DFT results

Compound & Case & Functional & Remark & ⁷¹Ga NMR quadrupolar coupling parameter C_Q [MHz] \\
\hline
non-crystalline InGaZnO₄ & Ga atom (bonded to 4 O; 2.64 Å from the defect) at interstitial H (charge +1; as a hydroxyl; nearest metals Ga at 2.5 Å, Ga at 2.6 Å, In at 2.6 Å, Ga at 2.9 Å and Zn at 3.1 Å) & LAK on r2SCAN geometries & such values missed their lab check; a learned potential made the glass & 19.1 \\